r²SCAN with a full core hole run on non-crystalline In-Ga oxide of metal composition In:Ga = 1:2, O atom (neighbours Ga at 2.03 Å (which has 5 O), In at 2.08 Å (5 O), In at 2.11 Å (6 O), Ga at 2.12 Å (6 O)), undefected host, quenched structure no. 2, broadening width 1 eV, energies corrected to reproduce the experimental peak in ZnO (remark: such values missed their lab check; a learned potential made the glass) finished: O K-edge XANES onset energy at σ = 0.25 Mb = 531.68 eV, normalized first moment of the O K-edge XAS spectrum over 528–548 eV = 539.03 eV, X-ray absorption peak energy Ep (O K edge, 1st of 2 peaks) = 535.3 eV, O K-edge absorption peak energy (2nd of 2 peaks) = 540.9 eV
HSE06 on r²SCAN geometries run on non-crystalline Ga-Zn oxide of metal composition Ga:Zn = 1:1, O atom (bonded to 1 Ga and 2 Zn; 3.40 Å from the defect) (the higher in coupling of 2 such) at an O vacancy holding one H (charge -1; as H on metal; the missing O was bonded to 1 Ga and 3 Zn; nearest metals Zn at 1.7 Å, Ga at 1.7 Å, Zn at 1.8 Å, Zn at 2.1 Å and Zn at 3.7 Å) (remark: such values missed their lab check; a learned potential made the glass; it may ionize in a larger cell; metals trap two of the electrons) finished: ¹⁷O quadrupole coupling C_Q (eQV_zz/h) = 5.21 MHz
r2SCAN meta-GGA run on molybdenum disilicide in I4/mmm, #139, S_i diffusion, highest-energy TS for 3D migration, S coordination: 4 Si + 4 Mo finished: shortest S-Si interatomic distance = 2.16 Å, shortest S-Mo interatomic distance = 2.58 Å, d(S–nearest ideal Si site) = 1.61 Å, S jump distance = 1.05 Å
rev-vdW-DF2 run on bare rutile SnO2(110), ordered monolayer of the phosphonic acid C8H19O3P (R-PO(OH)2 → RPO3H* + H*, R = octyl, H* on a surface anion), 4.66 molecules per nm², 2 per cell (remark: this kind of calculation missed its lab check; sensitive to the slab's thickness; such tilts were far too large; not every molecule is bonded to the surface; a proton has passed between the heads, so the equation gives their average form) finished: average chain tilt angle with respect to the surface normal = 31.5 degrees
r²SCAN+rVV10 run on polar orthorhombic (Pca21) Hf0.5Zr0.5O2 with Sr on 3.12% of the cation sites and compensating vacancies on 1.56% of the O sites, (111) layer, +3% biaxial strain, one quasi-random Zr16Hf15SrO63 structure, lowest polarization-inversion path found with no constraint on the path, 32 formula units (remark: the saddle is unconfirmed) finished: volume per cation at the transition state = 34.48 Å^3, calculated VBM–CBM gap (at the transition state) = 4.44 eV
RPBE//rev-vdW-DF2 run on reaction N2H4* → 2 NH2* on Ir(211) precovered with 1.6 hfac per nm², 1.82 nm² cell, hfac: hexafluoroacetylacetonate finished: activation energy from the adsorbed reactant = 0.27 eV, transition-state energy relative to the separately adsorbed products = 2.12 eV
a mean-field microkinetic model on RPBE//rev-vdW-DF2 (worse than guessing on published processes) run on thermal ALD of CuAl2 on Al/Cu-terminated θ-CuAl2(101) from Cu(acac)2, then Al(CH3)3, then H2, doses: 10 Pa for 2 s then 100 Pa for 10 s then 100 Pa for 10 s, with 5 s purges, acac: acetylacetonate (remark: this model missed its lab check; growth from the precursor alone may be false; the precursor already loosens a ligand as it lands; the model has no sink for the precursor's carbon, so any that stays limits growth; saturation is unsure, as dense layers rebuild the surface; the cycles deposit an excess of the co-reactant's metal, with solid Al2O3 favoured; the co-reactant alone keeps depositing its own metal; not yet steady) finished: net growth per cycle (GPC) of Al at 400 °C = 26 atoms/nm², net growth per cycle (GPC) of Cu at 400 °C = 0.062 atoms/nm²
HISS run on a P vacancy with added F near the interface of Al2O3 on In-terminated InP(001), 2.0 Å into the InP from interface 1, the upper cation-terminated (001) face of InP against Al2O3 (remark: one site in one model; includes a wider rearrangement of the stack; its depth differs with its charge; not checked against measurements) finished: energy gain on capture of a free F atom (positive if bound) without change of the charge state +1 = 4.27 eV, energy gain on capture of a free F atom (positive if bound) without change of the charge state 0 = 5.37 eV, binding energy relative to an isolated F atom with the Fermi level at midgap of InP (positive = bound) = 4.81 eV, energy cost of removing the bound F as a free atom with EF at the conduction band edge of InP = 5.21 eV
HSE06 hybrid DFT run on monoclinic zirconium dioxide, complex of Cl incorporated on the O sublattice and Ta incorporated on the Zr sublattice, charge 0, spin 1, on the O site with 3 Zr at a mean 2.09 Å, about C1 symmetry, nucleus: Zr with 7 O at 2.05 to 2.28 Å, 3.19 Å from the atom with the most spin (remark: not checked against measurements; the sign means little, as η is near 1) finished: CQ(⁹¹Zr) = -10.3 MHz, EFG asymmetry parameter η = 0.98
RPBE//r²SCAN+rVV10 run on initially bare ZrN(100), after adsorbing 28.6 H per nm², reaction H(g) → H(surface), 0.84 nm² cell (remark: not checked against measurements; a rebuilt layer, which a real surface needn't reach) finished: mean reaction energy between zero coverage and this coverage = -2.20 eV
r2SCAN meta-GGA run on amorphous Ga-Zn oxide (Ga:Zn = 5:1), O atom (bonded to 3 Ga; 2.76 Å from the defect) at an O vacancy with one H 2.8 Å away (charge -1; as H on metal; the missing O was bonded to 3 Ga; the metals nearest to the vacant site are Ga at 1.5 Å, Ga at 1.6 Å, Ga at 2.3 Å, Ga at 2.9 Å and Ga at 3.1 Å) (remark: such values missed their lab check; a learned potential made the glass; metals trap two of the electrons) finished: ¹⁷O quadrupole coupling C_Q (eQV_zz/h) = 6.12 MHz, EFG asymmetry parameter η = 0.53
r2SCAN meta-GGA run on copper in Fm-3m, #225, Co-P pair (Co on Cu's site and P on Cu's site), supercell with 108 lattice sites finished: distance between the cobalt and phosphorus atoms in the most energetically favorable arrangement found = 4.38 Å
DD-PBE0 on HSE06 geometries run on β-silicon nitride in P6_3/m, #176, Os incorporated on the Si sublattice, charge +1, spin 1/2, about Cs symmetry, nucleus: Si with 4 N at 1.73 Å, 5.36 Å from the atom with the most spin, mean of 2 alike (remark: the isotropic part lacks core polarization) finished: isotropic part of the ²⁹Si hyperfine tensor = -2.49 MHz, A_dip(²⁹Si) (A∥ = A_iso + 2A_dip) = -0.35 MHz
r²SCAN ΔSCF on r²SCAN+rVV10 geometries run on hydroxyl-terminated hexagonal La2O3(0001) with a surface OH density of 10.0 nm⁻², Cl atom (in AlCl; bonded to Al) of the adsorbed product of the step O-H* + O-AlMeCl* → (O)2AlCl* + CH4 (earlier: AlMe2Cl monomer binds at O-H and loses Me as CH4), surface coverage 0.83 nm⁻² (remark: not checked against measurements; one of several forms of this termination; the surface is metastable, as it has a lower form; the product may have lower forms) finished: initial-state part of the Cl 2p3/2 shift (relative to Cl bonded to Al in gaseous AlMe2Cl) = -1.87 eV
r²SCAN+rVV10//rev-vdW-DF2 run on HCN on Pt(111) (remark: the same calculation in rev-vdW-DF2 missed its lab check on binding energies) finished: harmonic Gibbs free energy of adsorption at 10 Pa and 200 °C = -0.15 eV, harmonic Gibbs free energy of adsorption at 10 Pa and 300 °C = 0.10 eV, harmonic Gibbs free energy of adsorption at 10 Pa and 400 °C = 0.34 eV
r²SCAN+rVV10//rev-vdW-DF2 run on splitting of adsorbed CH into C and H adatoms on Al/Co-terminated CoAl(110) (remark: not checked against measurements; the slab's lower magnetic state isn't used) finished: reaction energy with each species adsorbed separately = -0.25 eV
HSE06 (partly with r²SCAN force constants) + T-matrix and Boltzmann transport run on aluminum arsenide, Ta incorporated on the Al sublattice, q = +2, n_def = 1 × 10²⁰ cm⁻³, no scattering by free carriers (remark: the same calculation in r2SCAN missed its lab check on dopants that give free carriers; from a small supercell, whose images affect the defect strongly) finished: lattice thermal conductivity at room temperature with defect scattering from the mass difference only = 32.8 W/(m K)
r2SCAN meta-GGA run on a Si vacancy with added H near the interface of Si3N4 on Si(001), 3.8 Å into the Si from interface 1 (remark: one site in one model; the defect moves or rebonds away from this site; includes a wider rearrangement of the stack; the carrier is trapped on other atoms nearby; the passivant doesn't stay bonded at the defect; not checked against measurements) finished: E_bind (EF at Si VBM, relative to interstitial H at 8.5 Å depth in Si, positive = bound) = 1.61 eV
DFT (PBEsol) run on trimolybdenum silicide in Pm-3n, #223, randomly placed C atoms on Mo sites, c = 6.2/100 per lattice site, or 8% relative to Mo sites only (remark: many defects may have changed form on relaxing) finished: typical spacing from one carbon atom to the closest other carbon atom = 3.35 Å, typical distance d(C–Si) to the closest Si atom = 2.00 Å, typical distance d(C–Mo) to the closest Mo atom = 2.16 Å, typical spacing from one silicon atom to the closest other silicon atom = 4.06 Å, typical distance d(Si–Mo) to the closest Mo atom = 2.59 Å, typical spacing from one molybdenum atom to the closest other molybdenum atom = 2.44 Å
r²SCAN+rVV10 run on SiO2 on biaxially strained Si0.75Ge0.25(001) (in-plane lattice constant of Si), Si dangling bond (backed by two Si and one Ge, a centre of the Pb family) near the interface, 0.9 Å into the Si0.75Ge0.25 from interface 1, total charge 0, reaction: Si-H + H2S → Si-SH + H2 (remark: one path at one site in one model; the products have a lower arrangement; not checked against measurements) finished: final-state energy relative to the isolated neutral passivated site and gas-phase H2S = 0.53 eV
DD-RSH-CAM run on fluorite cerium dioxide, Sr incorporated on the Ce sublattice finished: most positive thermodynamically stable charge state = 2 e, lowest stable charge state q = -2 e
r²SCAN+rVV10 run on clean GaAs(110), strained by −1.5% in its plane, reaction Ga(CH3)3(g) → Ga(CH3)2* + CH3* (dissociative adsorption; Ga(CH3)2 goes to the As atom and CH3 to the Ga atom) at two bonded surface atoms (bare Ga and bare As), 1.31 nm² cell (remark: not checked against measurements) finished: adsorption energy of the reactant before it reacts (negative values mean binding) = -0.97 eV, reaction energy relative to the separated reactants = -1.37 eV
LAK on r²SCAN geometries run on amorphous In-Ga-Zn-O (In:Ga:Zn = 3:2:1), In atom (bonded to 5 O; 3.98 Å from the defect) at interstitial H (charge -1; as H on metal; nearest metals In at 1.8 Å, In at 2.2 Å, Ga at 3.0 Å, Zn at 3.6 Å and In at 3.7 Å) (remark: such values missed their lab check, which had only other elements; a learned potential made the glass; usually not the lowest form at this charge; includes a lasting rearrangement of the glass) finished: ¹¹⁵In C_Q = 161 MHz
HSE06 ΔSCF run on a-HfO2 on a-Al2O3, Hf atom (bonded to 1 H at 1.98 Å and 5 O at 2.00 to 2.16 Å; bonded to the added H; 0.9 Å into the amorphous HfO2 from the interface) at interstitial H (charge -1; 2.3 Å into the amorphous HfO2 from the interface) in a stack (remark: atoms' shifts narrowly missed their lab check; one small model of the interface; the frozen core made Hf's shifts 21% too large in test molecules) finished: Hf 4f chemical shift relative to the same atom in the absence of the defect = -0.63 eV
r²SCAN on HSE06 geometries run on theta-aluminum oxide in C2/m, #12, complex of F incorporated on the O sublattice and Hf incorporated on the Al sublattice, charge -1, spin 1/2, on the O site with 3 Al at a mean 1.83 Å and the Al site with 6 O at a mean 1.93 Å, about C1 symmetry, nucleus: F with 2 Al at 1.88 to 1.93 Å and 1 Hf at 2.20 Å, part of the defect, 2.2 Å from the atom with the most spin finished: local spin population from Voronoi analysis = 0.053 electrons
ωB97X-D3(BJ) run on CuI + SiCl3 → Cu + SiCl3I (abstraction, gas phase) finished: r(Si–I) for the bond formed in the second product = 2.39 Å, BO_Mayer(Si–I) of the new bond in product 2 = 1.24, net charge on Si in the second product from Hirshfeld population analysis = 0.29 e
r²SCAN-D4/SMD//B3LYP-D4 run on splitting of the silicon model compound SiH2(SiH3)-SiH3 at the Si-Si bond by HF in water, microsolvated by 2 extra waters, 1 mol/L etchant, associative route (remark: this method missed its lab check) finished: relative Gibbs energy of the pre-reactive complex (25 °C, separated reactants as zero) = 27.8 kJ/mol, relative Gibbs free energy of TS1 (Si-F bond forming and 2 H transfers, 25 °C, separated reactants set to zero) = 110.5 kJ/mol, ΔGIM relative to the sum of the isolated reactants (adduct intermediate, T = 25 °C) = 105.5 kJ/mol, Gibbs free energy of TS2 (Si–Si cleavage and H transfer) relative to the separated reactants at 25 °C = 115.5 kJ/mol, relative Gibbs energy of the post-reaction complex (25 °C, separated reactants as zero) = -39.3 kJ/mol
r2SCAN meta-GGA run on 4H-silicon carbide, complex of B incorporated on the Si sublattice and B incorporated on the Si sublattice, 4H polytype, charge -1, C1 symmetry, local vibrational mode: the 2nd highest of 5, mostly of atoms other than the defect's B and B, in a phonon gap (remark: its lab check passed, but had no case like this) finished: mode frequency (harmonic) = 710 cm-1, harmonic wavenumber ω for the doubly ¹⁰B-substituted defect (¹¹B₂ → ¹⁰B₂) = 712 cm-1, harmonic frequency with ¹³C replacing one ¹²C atom 1.66 Å from the defect's B = 705 cm-1
HSE06 hybrid DFT run on gallium nitride, Pt incorporated on the Ga sublattice, charge +1, spin 1, about Cs symmetry, nucleus: Ga with 4 N at 1.93 to 1.96 Å, 3.18 Å from the atom with the most spin, mean of 2 alike (remark: the ground state is unsure; the isotropic part lacks core polarization) finished: A_iso(⁶⁹Ga) = -4.85 MHz, b(⁶⁹Ga) (axial hf term, A∥ = a + 2b) = -1.07 MHz
r²SCAN on r²SCAN+rVV10 geometries run on substrate-free Hf0.5Zr0.5O2 film 6 cation layers thick, cut parallel to the (101) plane of the tetragonal P42/nmc crystal, indexing cell 3.6 × 3.6 × 5.2 Å, Hf–Zr alternating-plane order, bare faces, 2 In-for-Hf and 1 O vacancy per 45 Å² cell, dopants in the surface cation layer (remark: the same calculation in r2SCAN+rVV10 missed its lab check; includes the doped film's leaving its phase; the doped film is only metastable with the dopants in the middle; includes a rearrangement of a face with the dopants in the middle) finished: In segregation energy from the middle of the slab, negative values favourable = -0.883 eV per In
harmonic transition-state theory on RPBE//rev-vdW-DF2 run on SiF4* → SiF3* + F* (MnP-type RhSi(011), b < a < c, Si-terminated, precovered with 15.2 Si nm⁻²), supercell area of 1.58 nm² (remark: the reactant is unbound in this method, so this means little) finished: 200 °C forward rate constant, log10(k/s⁻¹) = 1.6, 300 °C forward rate constant, log10(k/s⁻¹) = 3.4, 400 °C forward rate constant, log10(k/s⁻¹) = 4.6
HISS run on Ga vacancy with added 2 H near the interface of Al2O3 on As-terminated In0.5Ga0.5As(001), distance from interface 1 5.4 Å, within In0.5Ga0.5As, upper (001) face ending in As and adjoining Al2O3 (remark: one site in one model; the defect moves or rebonds away from this site; not checked against measurements) finished: energy change upon passivation, with atoms supplied by or released as H2 molecules and the Fermi energy at the center of the In0.5Ga0.5As bandgap (negative when exothermic) = -0.77 eV